Formula & Space group & System & Functional & Remark & Isotropic ¹⁷⁷Hf hyperfine coupling a [MHz] & Axial ¹⁷⁷Hf hyperfine coupling b (A∥ = a + 2b) [MHz] \\
\hline
monoclinic HfO2 & P21/c & Ta on Hf's site next to interstitial N, charge +1, spin 1/2, about C1 symmetry, nucleus: Hf with 6 O at 2.03 to 2.24 Å and 1 N at 2.20 Å, 2.2 Å from the atom with the most spin & HSE & hardly checked against measurements for such a metal; this charge is never the stable one; the isotropic part lacks core polarization & 6.68 & 1.37 \\